First-principles data

formula & symmetry & method & theoretical density [g cm⁻³] & energy above the convex hull of competing phases [meV atom⁻¹] & atomisation energy per atom [eV atom⁻¹] & DOS at the Fermi level [per eV per atom] \\
\hline
Ir$_{7}$Al & Fm-3m & DFT (r2SCAN) & 20.19 & 11 & 6.93 & 0.64 \\